Computed values

Task: estimate the rev-vdW-DF2 result for monoclinic AuAgBr4 (C2/m, monoclinic) (remark: without LO-TO splitting).
Answer: top zone-centre optical mode 224 cm⁻¹